Computed values

Within SevenNet-0 (machine-learned potential), the Nb-Al compound NbAl (space group Fd3̄m) (remark: without LO-TO splitting) is found to have a highest zone-center phonon of 235 cm⁻¹. the Ba-Mg-Cu compound BaMgCu₂ (space group R3m) was studied in HSE06 (remark: without LO-TO splitting), where its highest zone-center phonon equals 223 cm⁻¹.